Task: estimate the ωB97M-V/SMD//B3LYP-D4 result for the first saddle point on the reaction path for Ti–O bond rupture by H3PO4 in water-solvated Ti(OH)F2-OTi(OH)3 (cluster model for TiO2) (3 further explicit waters, etchant at 1 mol/L, a path on which the metal first binds the new group; at this point: Ti-O forms).
Answer: Wiberg bond order between the central Ti and the leaving O 0.82, IAO charge on the central Ti atom 1.59 e, q_IAO(leaving O) -0.69 e and Wiberg bond order of the Ti–O bond being formed 0.10

Task: estimate the ωB97M-V/SMD//B3LYP-D4 result for the first transition state in the aqueous cleavage of the Ti-O bond of Ti(OH)3-OTi(OH)3 (a cluster model of TiO2) by F⁻ (2 further explicit waters, etchant at 1 mol/L, a path on which the metal first binds the new group; at this point: Ti-F forms).
Answer: Wiberg bond order between the central Ti and the leaving O 0.92, IAO charge on the central Ti atom 1.50 e, q_IAO(leaving O) -0.78 e and Wiberg bond order of the Ti–F bond being formed 0.09